Calculated properties

Within SG4, a neutral H interstitial in La8GeSe7 in I4/mmm (32-atom cell, from the pure elements) (remark: doubtful: it includes the strain energy of another functional's geometry) is found to have an E_f of -0.07 eV. Within HSE06, a neutral vacant Zn site in NiCuZnAl in P4mm, #99 (32-atom cell, from the pure elements) (remark: doubtful: it includes the strain energy of another functional's geometry) is found to have an E_f of 1.55 eV. A neutral Zn-on-Mg antisite (site 2 of 2) in Mg6ZnAl in P3m1 (72-atom cell, from the pure elements) was studied in SevenNet-0 (machine-learned potential), where its E_f equals -0.03 eV. Within HSE06, neutral Sc on the Al site in Sc₃PtGa₂Al₃ in P-62m, #189 (27-atom cell, from the pure elements) (remark: doubtful: it includes the strain energy of another functional's geometry) is found to have an E_f of 1.18 eV. A neutral vacant Se site (next to 2 Al, 1 Cu and 1 Sn) in CuAlSnSe₄ in Imma, #74 (28-atom cell, from the pure elements) was studied in MACE-MPA-0 (machine-learned potential), where its E_f equals 1.44 eV. A neutral native Cd interstitial in K₄CdCl₆ in R-3c, #167 (44-atom cell, from the pure elements) was studied in PBEsol, where its E_f equals 2.13 eV. Neutral In on the Rh site in Y₃Rh₂AuIn₃ in P31m, #157 (27-atom cell, from the pure elements) was studied in SCAN+rVV10 (remark: doubtful: it includes the strain energy of another functional's geometry), where its E_f equals 0.25 eV. Within r²SCAN, neutral As on the Al site in In₅AlAs₆ in P-1, #2 (48-atom cell, from the pure elements) is found to have an E_f of 0.85 eV. A neutral vacant Lu site (8-fold site) in Lu₅Si₃ in P6₃/mcm, #193 (32-atom cell, Lu-rich) was studied in PBEsol, where its E_f equals 2.60 eV. Within PET-OMAD-S (machine-learned potential), a neutral vacant Se site (site 2 of 9) in Hf₄TaSSe₉ in P1, #1 (30-atom cell, from the pure elements) (remark: doubtful: it includes the strain energy of another functional's geometry) is found to have an E_f of 2.87 eV. A neutral vacant Ta site (site 2 of 2) in ZrTa₃C₄ in Pmmm, #47 (32-atom cell, from the pure elements) was studied in rev-vdW-DF2 (remark: doubtful: it includes the strain energy of another functional's geometry), where its E_f equals 5.30 eV. Within SevenNet-l3i5 (machine-learned potential), neutral O in an interstitial position in Mg₂HgZn₂Se₅ in Cm, #8 (30-atom cell, from the pure elements) is found to have an E_f of -0.46 eV. Within MS-B86bl, a neutral Pt vacancy (next to 4 Ni and 8 Pt) in CrPt6Ni in P4/mmm (32-atom cell, from the pure elements) (remark: doubtful: it includes the strain energy of another functional's geometry) is found to have an E_f of 2.26 eV. Within r²SCAN, neutral Si on the Au site in Pd₂AuSi₄ in R-3m, #166 (28-atom cell, from the pure elements) is found to have an E_f of 0.77 eV. A neutral F interstitial in Ac2ZnMnO6 in C2/m (30-atom cell, from the pure elements) was studied in r2SCAN+rVV10 (remark: doubtful: it includes the strain energy of another functional's geometry), where its E_f equals 0.83 eV. A neutral native Cd interstitial in Pb₂CdSSe₂ in Imm2, #44 (30-atom cell, from the pure elements) was studied in PBEsol, where its E_f equals 1.95 eV. Within WC, a neutral vacant P site in AuGeP₂ in I-42d, #122 (32-atom cell, from the pure elements) (remark: doubtful: it includes the strain energy of another functional's geometry) is found to have an E_f of 1.31 eV. A neutral Ge vacancy (4-fold site) in Ca2Zn4AlGe3 in P-4m2 (40-atom cell, from the pure elements) was studied in r2SCAN+SOC (remark: doubtful: it includes the strain energy of another functional's geometry), where its E_f equals 1.24 eV. A neutral vacant Pt site (site 2 of 4) in WPt₉In₂ in P4/mmm, #123 (24-atom cell, from the pure elements) was studied in r2SCAN+SOC (remark: doubtful: it includes the strain energy of another functional's geometry), where its E_f equals 0.70 eV. A neutral Sc vacancy (site 1 of 4) in Sc7Ga3N2 in Cmmm (24-atom cell, from the pure elements) was studied in PBEsol, where its E_f equals 2.83 eV. Within vdW-DF2, a neutral vacant Nb site in SrTi₂Nb₂O₆ in P4/mmm, #123 (33-atom cell, from the pure elements) (remark: doubtful: it includes the strain energy of another functional's geometry) is found to have an E_f of 0.70 eV. Within PET-OMat-S (machine-learned potential), neutral Mn on the N site in Mn₆N in C2/m, #12 (28-atom cell, Mn-rich) is found to have an E_f of 2.34 eV. Within r2SCAN+rVV10, a neutral vacant vanadium site in Hf₃VCN₃ in Amm2, #38 (32-atom cell, from the pure elements) (remark: doubtful: it includes the strain energy of another functional's geometry) is found to have an E_f of 2.81 eV. Within PBEsol, a neutral vacant Ga site in Ta₅GaB₂ in Fmmm, #69 (32-atom cell, from the pure elements) is found to have an E_f of 4.09 eV.